r2SCAN+rVV10 run on BiAl2O5 in Pnma finished: cell volume per atom = 11 Å^3/atom
r2SCAN+rVV10 run on Rb3SbTe3Se in R3m finished: calculated density = 4.36 g/cm^3, E_compound − E_competing phases = 25 meV per atom, energy of cohesion = 2.80 eV/atom
DFT (r2SCAN) run on Sc₁₂Ti₃Fe₅Ni₃Be in R3m, No. 160 finished: cell volume per atom = 17 Å^3/atom
DFT (r2SCAN) run on SrGaSn₅ in Cm, No. 8 finished: heat of formation = -0.2 eV/atom
r2SCAN+rVV10 run on Cr₂S₃ in Pbcn, No. 60 finished: maximum on-site magnetic moment = 2.78 μ_B, magnetic polarization J = 0.85 T, energy advantage of parallel spin alignment over the best alternative arrangement = 18.5 meV per magnetic atom; vs experiment: Cr2S3 (β, R-3): ordered moment = 1.36 μB (for Cr, 4.2 K, Cr II site)
r2SCAN+U run on Ti₃O₅ in Cmc2₁, No. 36 (remark: not an altermagnet) finished: transport spin polarization for the optimal current direction = 0.00 %, maximum altermagnetic splitting ΔE_max = 0.00 eV, average AM spin splitting = 0.000 eV
DFT (PBEsol) run on CuMg₄Mo₆N₁₂ in P312, No. 149 finished: shear modulus = 88 GPa, elastic modulus = 234 GPa
r2SCAN+rVV10 run on Mo₂SiO₇ in P2₁, No. 4 finished: heat of formation = -2.3 eV/atom
DFT (PBEsol) run on Cr3Si-type Nb₃Al, (210) facet finished: surface energy σ = 2.3 J/m^2
r2SCAN+U+rVV10 run on YVI₅ in P2/c, No. 13 (remark: the magnetic order is undecided) finished: maximum on-site magnetic moment = 2.71 μ_B, magnetic polarization J = 0.00 T, energy advantage of parallel spin alignment over the best alternative arrangement = 0.0 meV per magnetic atom
DFT (r2SCAN) run on MoCuSi₂ in P4/nmm, No. 129 finished: heat of formation = -0.2 eV/atom
DFT (r2SCAN) run on Y2Ge3N4 in Pma2 finished: calculated density = 5.59 g/cm^3, E_compound − E_competing phases = 146 meV per atom, energy of cohesion = 5.12 eV/atom, total density of states (TDOS) at E_F = 0.04 per eV per atom